Calculated properties

[r2SCAN meta-GGA] orthorhombic TaPt2Zn2 in Cmmm: mean Ta Bader volume = 13.1 Å3, mean Pt Bader volume = 19.2 Å3, mean Zn Bader volume = 11.6 Å3
[r2SCAN+rVV10] orthorhombic ordered CsI0.2Br0.8 in Immm: mean Cs Bader volume = 41.4 Å3, mean I Bader volume = 61.1 Å3, mean Br Bader volume = 49.4 Å3
[r2SCAN meta-GGA] orthorhombic Nb12PdGa3 in Pmmm: mean Nb Bader volume = 16.8 Å3, mean Pd Bader volume = 20.2 Å3, mean Ga Bader volume = 17.7 Å3
[r2SCAN+rVV10] monoclinic ordered In0.5Al0.5I2 in P21/m: mean In Bader volume = 32.9 Å3, mean Al Bader volume = 6.7 Å3, mean I Bader volume = 50.8 Å3